DFT results

- a-InGaZnO$_{4}$ (cooling rate 270 K/ps), Zn atom (bonded to 4 O at 1.92 to 2.00 Å), quenched, defect-free, sample ID 7: LAK on r²SCAN geometries (remark: such values missed their lab check; a learned potential made the glass; the sign means little, as η is near 1) electric quadrupole interaction constant C_Q(⁶⁷Zn) -14.1 MHz